Simulation summary

Q: What does r2SCAN meta-GGA give for a neutral oxygen vacancy (V_{O}) (4-fold site) in trigonal Mo2FeCsO8 (space group P-3) (36-atom supercell, referenced to the pure elements) (remark: not the ground state; doubtful)?
A: The energy of formation is 4.47 eV.